First-principles data

## YGaSn2 (I4/mmm)
DFT (r2SCAN) results
bulk modulus: 66 GPa